## AsGa4N3 (010) [Cm, #8], 5.0 Å film
r²SCAN results
VBM depth below vacuum: 5.49 eV